{"compound": "Ti2CN", "space_group": "R-3m", "system": "P = 5 GPa", "method": "PET-OMat-S (machine-learned potential)", "average volume per atom [Å³/atom]": 9.7}
{"compound": "TiHfCN", "space_group": "P4/mmm", "method": "MACE-MPA-0 (machine-learned potential)", "average volume per atom [Å³/atom]": 11.0}
{"compound": "Al3Ga3N4As2", "space_group": "P3m1", "method": "PET-MAD-S 1.6 (machine-learned potential)", "average volume per atom [Å³/atom]": 14.1}
{"compound": "GaAl2SbAs2", "space_group": "I-4m2", "system": "P = 4 GPa", "method": "PBE", "average volume per atom [Å³/atom]": 24.3}
{"compound": "In5Ga2PAs6", "space_group": "R3m", "method": "PET-OMAD-S (machine-learned potential)", "average volume per atom [Å³/atom]": 26.3}
{"compound": "CrGa4", "space_group": "Im-3m", "method": "r2SCAN", "average volume per atom [Å³/atom]": 17.5}
{"compound": "MgHgO10", "space_group": "C2/m", "method": "PBE", "average volume per atom [Å³/atom]": 12.1}
{"compound": "RbPb2PBr2", "space_group": "P-6m2", "system": "-2% biaxial strain in the (0001) plane", "method": "PET-MAD-S 1.6 (machine-learned potential)", "average volume per atom [Å³/atom]": 31.5}